{"compound": "Sc2SnO2", "space_group": "I4/mmm", "system": "(100) surface, 3.6 Å film", "method": "SG4", "density of states within about 0.2 eV of the Fermi energy [states/eV per atom]": 0.775}
{"compound": "Au2SiTe4", "space_group": "I-42m", "system": "(101) surface, 10.4 Å film", "method": "r2SCAN meta-GGA", "density of states within about 0.2 eV of the Fermi energy [states/eV per atom]": 0.635}
{"compound": "SSb2Y3", "space_group": "P-3m1", "system": "(10-10) surface, t_film = 14.4 Å", "method": "HSE06 hybrid DFT", "remark": "doubtful", "density of states within about 0.2 eV of the Fermi energy [states/eV per atom]": 0.333}
{"compound": "CO2Zr6", "system": "(10-10)-oriented film, thickness: approx. 15 Å, indexing: ordered cell, substitution: Se for outermost O", "method": "HSEsol", "density of states within about 0.2 eV of the Fermi energy [states/eV per atom]": 0.598}